amorphous Ge32As16Te40Se12 by r²SCAN+rVV10 (remark: a learned potential made the glass) → density 5.136 g/cc, Young's modulus of elasticity 23.7 GPa, CN_avg 2.79, mean bond length 2.569 Å, formation energy relative to the pure elements 0.0237 eV per atom
a-Si₀.₆₉La₀.₂₁Al₀.₁O₁.₈₄₅ by r²SCAN with HSE06's shift (remark: a learned potential made the glass) → n(633 nm) 1.631
amorphous Al50Si50 oxynitride with 11% N by r2SCAN (remark: a learned potential made the glass) → zero-frequency dielectric constant 6.64
amorphous Si20Ge10Te40S30 by r²SCAN with HSE06's shift (remark: a learned potential made the glass; this method failed a lab check: Tauc gap, between like materials) → computed Tauc gap 0.794 eV
a-Zn₀.₇₅Hf₀.₁₄In₀.₁₁O₁.₁₉₅ by r2SCAN (remark: a learned potential made the glass) → zero-frequency dielectric constant 15.0
a-Hf₀.₉Al₀.₀₅La₀.₀₅O₁.₉₅ by r²SCAN+rVV10 (remark: a learned potential made the glass) → density 9.036 g/cc, Young's modulus of elasticity 156 GPa, average number of nearest neighbors per cation 6.36, mean bond length 2.115 Å, formation energy relative to the pure elements -3.72 eV per atom
a-Si–C–N (75 at.% Si, 16 at.% C and 9 at.% N, 2.227 g/cm3) by r2SCAN (remark: a learned potential made the glass) → zero-frequency dielectric constant 15.4
amorphous Ti50Cu26Hf24 by r2SCAN (remark: a learned potential made the glass) → density 8.151 g/cc, CN_avg 12.2, mean bond length 2.880 Å, formation energy relative to the pure elements 0.0560 eV per atom